Calculated properties

At the DFT (r2SCAN) level, 2H beta-CuSCN shows a hole effective mass in the ab plane of 1.3 m₀ and a hole effective mass along the c axis of 0.78 m₀.